DFT results

Rb₂LiIrH₆ (P-3m1)
functional: DFT (r2SCAN)
me*: 1.20 m0